DFT results

Within SevenNet-l3i5 (machine-learned potential), a neutral O interstitial in Sb4Se3Te3 in P1 (30-atom cell, from the pure elements) is found to have a formation energy of -1.0 eV. Within DFT-PBEsol, Al5InAs6 in Cm is found to have a heat of formation of -0.4 eV/atom. Within MACE-MPA-0 (machine-learned potential), the (010) facet of 1T''-NbTe2 (slab thickness = 5.5 Å) is found to have an E_surf of 0.5 J m-2. rhombohedral Cu2Al3 in R-3m, no. 166 was studied in DFT-PBE, where its atomic volume equals 14 Å3/atom.